[AFQMC] cubic GeTe in Fm-3m: E_coh = 3.103 eV/atom [lab value: GeTe (R3m): cohesive energy = 589 kJ/mol (heats of formation)]
[HSE06] Fr2Ga2Bi2O in C2/m: softest optical mode frequency at q = 0 (negative if unstable) = 33.73 cm-1
[HSE06+D3(BJ)] NbS3TeZr in P3m1: single-crystal elastic constant C33 = 70.08 GPa, single-crystal elastic constant C44 = 22.70 GPa, ν_VRH = 0.201
[PBEsol] Si2Sn in I-4m2, P = 2 GPa (remark: without LO-TO splitting): highest phonon wavenumber at q = 0 (without LO–TO splitting) = 449 cm-1